At the r²SCAN+D3(BJ) level, a two-dimensional crystal of ZrSSe (Pmn2₁, no. 31) (1L) shows a theoretical minimum vertical band gap of 1.149 eV.